Task: estimate the r²SCAN result for tetragonal PbCePa<sub>2</sub>O<sub>8</sub> in No. 119.
Answer: distance to the next valence band 1.98 eV

Task: estimate the r²SCAN shifted to the HSE06 gap result for tetragonal K<sub>2</sub>MgB<sub>4</sub>N<sub>4</sub>H<sub>20</sub> in No. 88.
Answer: refractive index at long wavelengths 1.53, electronic permittivity 2.35, refractive index at 589 nm 1.55, birefringence at long wavelengths 0.009, birefringence at 589 nm 0.010 and Abbe number 53

Task: estimate the r²SCAN result for tetragonal BaPtIn<sub>6</sub> in No. 123.
Answer: field gradient Vzz (Ba) 5.12 ×10²¹ V/m², field gradient's asymmetry (Ba) 0.00, quadrupole coupling size (Ba) 29.2 MHz and highest NQR line (Ba) 14.6 MHz

Task: estimate the r²SCAN result for tetragonal LaZnSbO in No. 129.
Answer: quadrupole coupling size (Zn) 3.51 MHz, highest NQR line (Zn) 1.05 MHz, field gradient Vzz (Sb) 2.38 ×10²¹ V/m², field gradient's asymmetry (Sb) 0.00, quadrupole coupling size (Sb) 31.2 MHz and highest NQR line (Sb) 9.36 MHz